Computed values

[PET-OMAD-S (machine-learned potential)] Li3PSe2S2 in P-42m, tetragonal, 2 + 2 superlattice: arithmetic mean of the Voigt and Reuss shear moduli = 10.46 GPa, aggregate Young's modulus Y (VRH) = 28.25 GPa, Poisson's ratio (Voigt–Reuss–Hill average) = 0.351, isotropic aggregate VP = 4.073 km s⁻¹, S-wave velocity of the polycrystalline material = 1.953 km s⁻¹, Debye characteristic temperature from elastic data = 238.0 K
[PET-OMat-S (machine-learned potential)] ordered PbSnSTe0.5Se0.5 in Pc, monoclinic, 2 + 2 superlattice: arithmetic mean of the Voigt and Reuss shear moduli = 16.76 GPa, aggregate Young's modulus Y (VRH) = 42.83 GPa